{"compound": "clean RuAl(110)", "system": "Cl atom (bonded to Si, and to Ru of the surface) of intact adsorbed SiH3Cl, adsorbed at an areal density of 1.00/nm²", "method": "r²SCAN ΔSCF on r²SCAN+rVV10 geometries", "remark": "its lab check passed, but had no case like this; at best metastable, as a reacted form is lower", "Cl 2p3/2 binding energy (referenced to the Fermi level, calibrated to one measured line) [eV]": 200.26}
{"compound": "hafnon (hafnium silicate)", "system": "vacancy-assisted diffusion of substitutional Cl on O sites, path: the lowest for long-range travel, charge +3", "method": "PBEsol", "remark": "a rival form or path lies close; not checked against measurements", "migration volume ΔVm = ∂Em/∂P [Å3]": 2.6, "dE_m/dε for in-plane biaxial strain, (001) plane (ε > 0 in tension) [meV/%]": -13, "smallest signed change in migration barrier per unit tensile strain over all orientations, uniaxial stress along [100] [meV/%]": -140, "max. dE_m/dε over orientations (uniaxial stress ∥ [100], tensile ε > 0) [meV/%]": 128}
{"compound": "the gas-phase dissociative electron attachment e⁻ + Sn(tBu)(NMe2)2 → Sn(NMe2)2⁻ + tBu", "method": "r²SCAN-D4//ωB97X-D3(BJ)", "remark": "not checked against measurements", "Eth (thermochemical, 0 K) [eV]": -0.08}
{"compound": "amorphous HfO2 with 6.7×10¹⁴ OH/cm²", "system": "pyrrole adsorbed, 10 Pa gas pressure, 1.19 nm² cell", "method": "transition-state theory on HSE06-D3(BJ)//r²SCAN+rVV10", "remark": "not checked against measurements; one patch of a glass that a learned potential made", "log₁₀ of the equilibrium fractional surface coverage of the undissociated molecule at 250 °C, reactions excluded": -4.1}
{"compound": "a-InGaZnO4 obtained at a quenching rate of 270 K ps⁻¹", "system": "H atom (neighbours In at 1.72 Å (which has 4 O); nearest O at 2.83 and 2.93 Å) at interstitial H (charge -1; as H on metal; nearest metals In at 1.7 Å, Zn at 3.0 Å, Ga at 3.2 Å, Zn at 3.4 Å and Zn at 3.5 Å)", "method": "LAK on r²SCAN geometries", "remark": "such values missed their lab check, which had only other elements; a learned potential made the glass; usually not the lowest form at this charge", "²H NMR quadrupolar coupling parameter C_Q [MHz]": 0.064, "asymmetry ηQ of the quadrupole coupling tensor": 0.02}
{"compound": "α-quartz SiO2", "space_group": "P3221", "system": "Cu on Si's site, charge -1, spin 1, about C2 symmetry, nucleus: Si with 4 O at 1.59 to 1.63 Å, 3.11 Å from the atom with the most spin, mean of 2 alike", "method": "DD-PBE0 on HSE06 geometries", "site spin magnetisation (Voronoi-cell integration) [electrons]": 0.007}
{"compound": "gas-phase reaction MoO2Br2 + Si(OOH)(OSiH3)3 → MoO(OOSi(OSiH3)3)(OH)Br2", "system": "second reactant: a molecular model of a hydroperoxide; surface modeled: silica", "method": "ωB97X-D3(BJ)", "remark": "the new group bends back onto the metal, which a surface may not allow", "298 K reaction entropy at 1 bar [J/(mol K)]": -226.1, "vibrational zero-point term in ΔrH [kJ/mol]": 4.0}
{"compound": "Zn(C2H5)(dmap) adsorbed on Ni(111)", "system": "dmap: 1-dimethylamino-2-propoxide", "method": "detailed balance with unit sticking on r²SCAN+rVV10//rev-vdW-DF2", "remark": "the same calculation in rev-vdW-DF2 missed its lab check on binding energies", "log10 k_des (s⁻¹) at 200 °C": -10.5, "log10 k_des (s⁻¹) at 300 °C": -5.4, "log10 k_des (s⁻¹) at 400 °C": -1.9}
{"compound": "transfer of one hydrogen atom from SiH3N(CH3)2* to the surface, leaving SiH2N(CH3)2*, on Ni/Si-terminated NiSi(111) with Si preadsorbed at an areal density of 2.6 nm⁻²", "system": "in-plane cell area 1.16 nm²", "method": "rev-vdW-DF2", "remark": "this method missed its lab check on clean surfaces' barriers; the saddle is mainly another motion than the bond's breaking; the clean surface's value is doubtful; it binds differently on the clean surface", "ΔEa,app (covered − clean), with gas-phase reference states [eV]": 0.63}
{"compound": "a-InGaZnO (In:Ga:Zn = 2:1:1)", "system": "In atom (bonded to 5 O at 2.11 to 2.19 Å), melt-quench model no. 3, without defects", "method": "r2SCAN", "remark": "such values missed their lab check, which had only other elements; a learned potential made the glass", "nuclear quadrupole interaction constant C_Q(¹¹⁵In) [MHz]": 261, "asymmetry ηQ of the quadrupole coupling tensor": 0.11}
{"compound": "clean (110) surface of tungsten", "system": "reaction HfCp(NMe2)3 → Hf(C5H5)(NMe2)2* + NMe2* (HfCp(NMe2)3 = (cyclopentadienyl)tris(dimethylamido)hafnium) at a full inhibitor layer of butyl(dimethylamino)dimethylsilane (bound by SiMe2(nBu)(NMe2) → SiC8H20N* + ½ H2; 2.0 per nm²), 10 Pa gas pressure, 1.48 nm² cell", "method": "transition-state theory on optB88-vdW//r²SCAN+rVV10", "remark": "not checked against measurements; from a constrained structure, not a true saddle; the final products' energy is unknown; with estimated vibrations", "log10 of the net rate per site in s⁻¹ at 150 °C, ignoring competing reactions": -48.3, "log10 of the net rate per site in s⁻¹ at 250 °C, ignoring competing reactions": -40.4, "log10 of the net rate per site in s⁻¹ at 350 °C, ignoring competing reactions": -35.0}
{"compound": "OH- and NH-terminated β-Si3N4(0001) (6.0 OH/nm², 6.0 NH/nm²)", "system": "reaction [C4H12NSi]* + Ru(tmm)(CO)3 → [C4H12NSi]Ru(tmm)(CO)2* + CO (Ru(tmm)(CO)3 = tricarbonyl(trimethylenemethane)ruthenium) at a full inhibitor layer of bis(dimethylamino)dimethylsilane (bound by SiMe2(NMe2)2 + H* → SiC4H12N* + C2H7N; 2.0 per nm²), 10 Pa gas pressure, 1.50 nm² cell", "method": "transition-state theory on ωB97M-V//r²SCAN+rVV10", "remark": "not checked against measurements; an unconfirmed saddle; the slab has a lower form; with estimated vibrations", "activation energy for reaction out of the adsorbed state from the Arrhenius equation at 250 °C [eV]": 1.78, "decadic logarithm of the rate coefficient in s⁻¹ for reaction out of the adsorbed state at 250 °C": -4.3, "log10 of the backward rate constant (s⁻¹) at 250 °C": 3.6, "log10 of the reaction probability at 250 °C": -18.9}
{"compound": "clean (111) surface of platinum", "system": "reaction Mo(NtBu)2(NMe2)2 → Mo(NtBu)2(NMe2)* + NMe2* (Mo(NtBu)2(NMe2)2 = bis(tert-butylimido)bis(dimethylamido)molybdenum), 10 Pa gas pressure, 1.07 nm² cell", "method": "transition-state theory on optB88-vdW//r²SCAN+rVV10", "remark": "r2SCAN+rVV10 missed its lab check on sticking probabilities; its electronic state is in doubt; the product can fall back, so it assumes a further step that takes 1 s; the saddle may be that of another motion", "log10 of the net rate per site in s⁻¹ at 150 °C, ignoring competing reactions": 2.8, "log10 of the net rate per site in s⁻¹ at 250 °C, ignoring competing reactions": 2.4, "log10 of the net rate per site in s⁻¹ at 350 °C, ignoring competing reactions": 2.1, "log10 of the net rate per site in s⁻¹ at 450 °C, ignoring competing reactions": 1.9}
{"compound": "pristine ruthenium (0001) substrate", "system": "Si atom (in BrSi; bonded to Br, and to 3 Ru of the surface) of reacted SiBr4 (split into BrSi (on Ru) and 3 × Br (on Ru)), adsorbed at an areal density of 0.99/nm²", "method": "RPBE ΔSCF on r²SCAN+rVV10 geometries", "remark": "its lab check passed, but had no case like this; other products may be lower", "Si 2p3/2 binding energy (referenced to the Fermi level, calibrated to one measured line) [eV]": 99.30}
{"compound": "O-covered Mo(110) (0.50 ML, threefold sites, 2×1)", "system": "C atom (bonded to H and 2 C; one of 5 alike) of intact adsorbed PhSH, adsorbed at an areal density of 0.89/nm²", "method": "PBEsol ΔSCF on r²SCAN+rVV10 geometries", "remark": "not checked against measurements", "core-level C 1s binding-energy shift (relative to C bonded to H and 2 C in gaseous PhSH, 1.39 and 1.39 Å from its heavy neighbours, after adding the adsorbate-free surface's work function) [eV]": -0.85}
{"compound": "superlattice of alternating (001) layers of perovskite SrTiO3 and LaAlO3", "system": "P4bm phase, stress-free 2/2 cation-layer sequence, a ≤ b along the pseudocubic axes", "method": "PBEsol", "remark": "not checked against measurements; its symmetry isn't settled; omits the quantum motion that keeps real SrTiO3 non-polar", "average polar displacement of Ti along a [angstrom]": 0.000, "average Ti polar off-centering along b [angstrom]": 0.000, "average polar displacement of Ti along c [angstrom]": 0.084, "ionic polarization calculated from formal charges [μC/cm²]": 4.5}
{"compound": "Si", "space_group": "P63/mmc", "system": "slip by 1/3[-1-123] on (11-22), between atomic planes 1.23 Å apart", "method": "r2SCAN", "remark": "not checked against measurements", "unstable SFE with out-of-plane relaxation only [mJ/m²]": 2506, "fractional slip displacement at the energy maximum, relaxed only along the plane normal": 0.75, "theoretical shear strength from the maximum slope of the γ-surface slip path, with relaxation only perpendicular to the slip plane [GPa]": 25.98}
{"compound": "Si-O bond breaking by H2O in the water-solvated Si(OH)3-OSiH3 cluster model of SiO2", "system": "associative mechanism, in pure water, 4 extra water molecules treated explicitly", "method": "ωB97M-V/SMD//B3LYP-D4", "remark": "this method missed its lab check; the change with temperature is unreliable", "maximum Gibbs energy rise from the reactants or any minimum to a later transition state at 80 °C [kJ/mol]": 97.5, "log10 k (Eyring, per bond, k in s⁻¹, 80 °C, pure water)": -1.6, "maximum Gibbs energy rise from the reactants or any minimum to a later transition state at 160 °C [kJ/mol]": 115.4, "log10 k (Eyring, per bond, k in s⁻¹, 160 °C, pure water)": -1.0}
{"compound": "coherent epitaxial Ru film on Ni(100)", "method": "rev-vdW-DF2", "remark": "the same calculation in r2SCAN+rVV10 missed its lab check on wetting", "differential formation energy per atom of monolayer 1, unstrained bulk metal reference (wetting if negative) [eV]": 0.58, "layer 2 addition energy per atom, relative to the equilibrium bulk metal [eV]": 0.64, "layer 3 addition energy per atom, relative to the equilibrium bulk metal [eV]": 0.45, "formation energy of the first monolayer per unit area, from the bulk metal and the bare substrate [J m⁻²]": 1.52, "Eb(1 ML) = (E_slab + N E_atom − EML/slab)/N [eV]": 6.58, "E_buried − E_overlayer per film atom, for the first monolayer under the top substrate layer [eV]": -0.09}
{"compound": "dissociative electron ionisation of an isolated Si3Cl8 molecule into Si(SiCl3)Cl2⁺, neutral SiCl3 and 2 outgoing electrons", "system": "parent molecule: octachlorotrisilane", "method": "r²SCAN-D4//ωB97X-D3(BJ)", "remark": "not checked against measurements", "Eth (thermochemical, 0 K) [eV]": 10.56}
{"compound": "bare NiO(100)", "system": "etch step F2(g) → 2 F (each on 1 Ni) (F2 breaking its F-F bond), 1.38 nm² cell", "method": "rev-vdW-DF2//r²SCAN+rVV10", "remark": "not checked against measurements; no Hubbard U", "energy change from the separated reactants to the product [eV]": -4.71}
{"compound": "the gas-phase reaction MoO2Br2 + Si(OH)(OSiH3)3 → MoO(OSi(OSiH3)3)(OH)Br2", "system": "second reactant: a molecular model of a lone silanol; surface modeled: silica", "method": "ωB97M-V//ωB97X-D3(BJ)", "remark": "not checked against measurements", "H(products) − H(reactants) at 298 K [kJ/mol]": -29.1, "reaction Gibbs free energy (T = 100 °C, p = 1 bar) [kJ/mol]": 52.6, "reaction Gibbs free energy (T = 200 °C, p = 1 bar) [kJ/mol]": 74.4, "reaction Gibbs free energy (T = 300 °C, p = 1 bar) [kJ/mol]": 95.9, "reaction Gibbs free energy (T = 400 °C, p = 1 bar) [kJ/mol]": 117.3}
{"compound": "the reaction Al(CH3CH(CH2)CH3)(N(CH3)2)* → Al(N(CH3)2)* + CH3CH(CH2)CH3* on Al-terminated Al3Ta(110)", "method": "rev-vdW-DF2", "dTS(Al-C), breaking bond [angstrom]": 2.96, "magnitude of the TS imaginary frequency with the slab atoms held fixed [1/cm]": 34, "q_Bader(ads) at the TS [e]": -0.89, "E_ZPE(TS) − E_ZPE(IS) [eV]": -0.03}
{"compound": "two-atom system of uncharged V and Zn in free space", "system": "sign convention: + for a positive Zn end, state: lowest found", "method": "scalar-relativistic r²SCAN", "dipole moment at R = 0.6 Å [D]": -2.75, "dipole moment at R = 0.7 Å [D]": -3.57, "dipole moment at R = 0.8 Å [D]": -4.22, "dipole moment at R = 0.9 Å [D]": -4.71, "dipole moment at R = 1 Å [D]": -4.84, "dipole moment at R = 1.1 Å [D]": -1.08}
{"compound": "ZrN (zirconium nitride)", "space_group": "Fm-3m, no. 225", "system": "(100) face, 16.1 Å thick slab, relaxed (1×1) surface cell, cleaved between planes 2.29 Å apart, both surfaces terminated by Zr and N, Zr atom 0.17 Å below the topmost atom", "method": "r2SCAN", "outward relaxation relative to the bulk-terminated position [angstrom]": -0.12, "lateral displacement relative to the bulk-terminated position [angstrom]": 0.00, "partial charge from Bader analysis [e]": 2.00, "d_min(Zr-N) [angstrom]": 2.152}
{"compound": "gas-phase ion-pair dissociation e⁻ + SiF2BrI → SiFBrI⁺ + F⁻ + e⁻", "method": "ωB97M-V//ωB97X-D3(BJ)", "remark": "not checked against measurements", "Eth (thermochemical, 0 K) [eV]": 10.88}
{"compound": "Cu (copper)", "space_group": "Fm-3m, no. 225", "system": "under [111] uniaxial tensile stress", "method": "RPBE", "remark": "the same calculation in r2SCAN missed its lab check; in r2SCAN an instability sets in before the peak", "theoretical tensile strength, taken at the first true-stress peak [GPa]": 18.7}
{"compound": "O vacancy with added 2 H near the interface of nitrided SiO2 on the polar faces of 4H-SiC", "system": "0.9 Å into the amorphous SiO2 from interface 1, the Si face, (0001), of 4H-SiC against nitrided SiO2", "method": "r2SCAN", "remark": "one site in one model; a metastable level in HSE06; the same calculation in HSE06 missed its lab check", "Et − Ev (+2/+1), 4H-SiC [eV]": 1.10}
{"compound": "gas-phase ion-pair formation e⁻ + GaMe(CF3) → Ga(CF3)⁺ + CH3⁻ + e⁻", "method": "B2GP-PLYP-D3(BJ)//ωB97X-D3(BJ)", "remark": "not checked against measurements", "Eth (thermochemical, 0 K) [eV]": 9.83}
{"compound": "amorphous SiBCN with 8% H (modelled as Si28B24N54C8H10)", "system": "reaction B-C + H2 → B-H + H-C of one molecule with one B-C bond, at one 1.72 Å bond picked for a low transition state, with the attacked B bonded to 1 N and 2 C, and the leaving C to 4 B at angles of 87°, 109° and 119° to the bond, with the molecule beside it, before it reacts", "method": "r²SCAN+rVV10", "remark": "the glass is a bond-switching model", "Bader charge on the attacked B atom [e]": 1.93, "q_Bader(leaving C) [e]": -2.48, "QTAIM charge of the molecule's attacking H atom [e]": 0.02, "net Bader charge on the transferring H [e]": -0.03}
{"compound": "Ir(111)-(2×2) with 0.25 ML of O in fcc sites", "system": "C atom (bonded to H, C and 2 Co, and to Ir of the surface) of intact adsorbed dicobalt hexacarbonyl tert-butylacetylene, adsorbed at an areal density of 0.98/nm²", "method": "r²SCAN ΔSCF on r²SCAN+rVV10 geometries", "remark": "its lab check passed, but had no case like this; at best metastable, as a reacted form is lower", "C 1s binding energy (referenced to the Fermi level, calibrated to one measured line) [eV]": 284.36}
{"compound": "gas-phase dissociative electron attachment e⁻ + GeMe3(NC4H8) → GeMe3 + NC4H8⁻", "system": "ligand: pyrrolidino", "method": "r²SCAN-D4//ωB97X-D3(BJ)", "remark": "not checked against measurements", "Eth (thermochemical, 0 K) [eV]": 2.46}